As measured, CdS (F-43m) has a band gap of 2.42 eV (sphalerite, 298 K).
Task: estimate the PW91 result for zinc blende cadmium(II) sulfide (space group F-43m, cubic).
Answer: calculated E<sub>g</sub> (direct) 1.021 eV

Task: estimate the DFT-PBE result for Cs<sub>6</sub>NiCdO<sub>2</sub> (space group P-6m2, hexagonal) (under biaxial strain of -1% in the (10-10) plane).
Answer: unit-cell edge length c 7.221 Å, ρ<sub>calc</sub> 3.773 g/cm3, average nearest-neighbor distance 3.110 Å, smallest first-neighbour distance of cesium 2.833 Å, longest Cs–neighbour distance in the first coordination sphere 2.865 Å and out-of-plane strain ε<sub>⊥</sub> for the (10-10) orientation 0.777 %